Calculated properties

When ordered TaW₁.₅Mo₀.₅ (space group Amm2) is calculated with r2SCAN, the ρ_calc is 16.99 g/cm3, the average distance from each atom to its closest neighbor is 2.730 Å, the lattice constant a is 4.531 Å, the b lattice parameter is 3.201 Å, the c is 13.61 Å and the average nearest-neighbor distance around W (CN = 8) is 2.767 Å.
We ran HSE06 on zinc tin telluride (Zn₃Sn₂Te₅) (space group C2/m) and found that its calculated band gap is 0.00 eV.